r2SCAN meta-GGA run on Cu3O4Zn (Pm) finished: V/N = 10.2 Å³/atom